Formula & Symmetry & Theory & Remark & net magnetic moment μ [μB/atom] \\
\hline
tetragonal NiCuH & P4/mmm & r2SCAN & - & 0.00 \\
β-Au$_2$CuAl & - & PBEsol & - & 0.00 \\
spinel CuIr$_2$S$_4$ & - & r2SCAN+rVV10 & - & 0.00 \\
monoclinic NaLiCdGeS$_4$ & Pc & HSE06+D3 & - & 0.00 \\
monoclinic Li$_4$Sr$_3$Si$_2$N$_6$ & C2/m & PBE0 & - & 0.00 \\
tetragonal Mg$_2$Be$_6$PoTe$_7$ & P-4m2 & r2SCAN+rVV10 & - & 0.00 \\
rhombohedral ordered In$_{0.5}$Al$_{1.5}$S$_3$ & R3m & HSE06+D3 & - & 0.00 \\
monoclinic BeAgLiGeS₄ & Pc & HSE06 & - & 0.00 \\
monoclinic K$_6$Li$_3$Al$_3$Sb$_2$As$_4$ & C2/c & r2SCAN+rVV10 & - & 0.00 \\
orthorhombic Pr$_2$ZrS$_5$ & Pnma & r2SCAN & 4f moments left out & 0.00 \\
half-Heusler ZrNiGe & - & rev-vdW-DF2 & - & 0.00 \\
monoclinic Sc$_2$Zr$_9$MoN$_{12}$ & C2/m & PBEsol & - & 0.00 \\
hexagonal Li$_4$BaZn & P-6m2 & r2SCAN & - & 0.00 \\
tetragonal GaZr$_2$SbTe$_2$ & P-4m2 & r2SCAN & - & 0.00 \\
Ni$_{4}$SmLa$_{3}$ & #6 & r2SCAN & 4f moments left out & 0.00 \\
trigonal Cd$_9$Zn$_2$InPTe$_{11}$ & P3m1 & HSEsol & - & 0.00 \\
rhombohedral ditungsten trinitride & R-3m & r2SCAN & - & 0.00 \\
LiCa2ICl4 & P-1 & r2SCAN & - & 0.00 \\
orthorhombic KGe$_3$P$_3$ & Pnma & r2SCAN+rVV10 & - & 0.00 \\
Si6C6H7 & Cm & r2SCAN & - & 0.00 \\
rhombohedral LaNd$_2$O$_4$ & R-3m & r2SCAN & 4f moments left out; the magnetic order is undecided & 0.06 \\
tetragonal W$_{25}$CuSi$_{49}$ & I4mm & r2SCAN & - & 0.00 \\
triclinic Al$_5$V$_5$O$_{20}$·H$_2$O & P1 & r2SCAN & - & 0.00 \\
orthorhombic ZrTi$_2$O$_6$ & Cmc2$_1$ & r2SCAN & - & 0.00 \\